With r²SCAN, we obtain for Pt5TlAs (P4/mmm) an electronic density of states N(EF) with SO coupling of 0.16 per eV per atom.

With r²SCAN, we obtain for Hf3Zr3In2 (Pmmm) an electronic density of states N(EF) with SO coupling of 0.77 per eV per atom.

With r²SCAN, we obtain for TaMoNi6 (Pmm2) an electronic density of states N(EF) with SO coupling of 0.65 per eV per atom.

Calculations on Li6Ce2UN6 (P-31m) with r²SCAN yield an electronic density of states N(EF) with SO coupling of 0.49 per eV per atom.

Calculations on Ca3Pt9SiB2 (P-3m1) with r²SCAN yield an electronic density of states N(EF) with SO coupling of 0.29 per eV per atom and a cohesive energy including spin-orbit coupling of 5.39 eV/atom.

With r²SCAN, we obtain for Zr3Ni2PtAl3 (P-62m) an electronic density of states N(EF) with SO coupling of 0.76 per eV per atom and a cohesive energy including spin-orbit coupling of 5.45 eV/atom.

Calculations on Y3AuSe2 (Immm) with r2SCAN+rVV10 yield an electronic density of states N(EF) with SO coupling of 0.71 per eV per atom.

Calculations on Ti2Co2Ir2ZnIn (P-4m2) with r²SCAN yield an electronic density of states N(EF) with SO coupling of 0.32 per eV per atom.

Calculations on Hf4PdAl (I422) with r²SCAN yield an electronic density of states N(EF) with SO coupling of 0.95 per eV per atom.

With r²SCAN, we obtain for TaNbSn4 (I4/mcm) an electronic density of states N(EF) with SO coupling of 0.43 per eV per atom.

Calculations on TaNi4Al3 (R-3m) with r²SCAN yield an electronic density of states N(EF) with SO coupling of 0.50 per eV per atom and a cohesive energy including spin-orbit coupling of 5.11 eV/atom.

Calculations on ScMn6Sn4Ge2 (P6/mmm) with r²SCAN yield an electronic density of states N(EF) with SO coupling of 0.55 per eV per atom.

With r²SCAN, we obtain for In2Ga4Sn3 (C2/m) an electronic density of states N(EF) with SO coupling of 0.43 per eV per atom.

With r²SCAN, we obtain for MgZr2Pt2 (P4/mbm) an electronic density of states N(EF) with SO coupling of 0.59 per eV per atom and a cohesive energy including spin-orbit coupling of 5.60 eV/atom.

With r²SCAN, we obtain for CaAuAl4 (Cmcm) an electronic density of states N(EF) with SO coupling of 0.24 per eV per atom.

Calculations on ZrCoSn (Pnma) with r²SCAN yield an electronic density of states N(EF) with SO coupling of 0.54 per eV per atom.

Calculations on La2Pt4InGa3 (P-4m2) with r²SCAN yield an electronic density of states N(EF) with SO coupling of 0.65 per eV per atom.

Calculations on WMn2 (P63/mmc) with r²SCAN yield an electronic density of states N(EF) with SO coupling of 0.73 per eV per atom and a cohesive energy including spin-orbit coupling of 4.58 eV/atom.

Calculations on La2NiAu3 (Pmm2) with r²SCAN yield an electronic density of states N(EF) with SO coupling of 0.71 per eV per atom.

With r2SCAN+rVV10, we obtain for Li3Ba2HgSb4 (P-4m2) an electronic density of states N(EF) with SO coupling of 0.09 per eV per atom.

With r2SCAN+U, we obtain for FeCrIrO6 (P-31c) an electronic density of states N(EF) with SO coupling of 0.16 per eV per atom.

With r²SCAN, we obtain for Ag4Au4Al (I4/mmm) an electronic density of states N(EF) with SO coupling of 0.28 per eV per atom.

Calculations on TaCoP (P21/m) with r²SCAN yield an electronic density of states N(EF) with SO coupling of 0.62 per eV per atom and a cohesive energy including spin-orbit coupling of 5.93 eV/atom.

Calculations on Ta3Mo5 (Im-3m) with r²SCAN yield an electronic density of states N(EF) with SO coupling of 0.47 per eV per atom.

Calculations on Pt7Zn12 (Pbam) with r²SCAN yield an electronic density of states N(EF) with SO coupling of 0.25 per eV per atom and a cohesive energy including spin-orbit coupling of 3.34 eV/atom.

Calculations on PtRhO4 (I41md) with r²SCAN yield an electronic density of states N(EF) with SO coupling of 0.37 per eV per atom and a cohesive energy including spin-orbit coupling of 4.43 eV/atom.

Calculations on GdPdSn (Pnma) with r²SCAN yield an electronic density of states N(EF) with SO coupling of 0.50 per eV per atom.

With r²SCAN, we obtain for Zr3Pd2PtZn3 (P-62m) an electronic density of states N(EF) with SO coupling of 0.57 per eV per atom.

With r²SCAN, we obtain for Sr2CaAu4Sn3 (P-4m2) an electronic density of states N(EF) with SO coupling of 0.44 per eV per atom.

With r²SCAN, we obtain for Zn2Ga10Sn (Fmmm) an electronic density of states N(EF) with SO coupling of 0.37 per eV per atom.

Calculations on Hf5TiIn2 (I4/mmm) with r²SCAN yield an electronic density of states N(EF) with SO coupling of 0.81 per eV per atom.

Calculations on HfAu2Zn8 (Immm) with r²SCAN yield an electronic density of states N(EF) with SO coupling of 0.26 per eV per atom.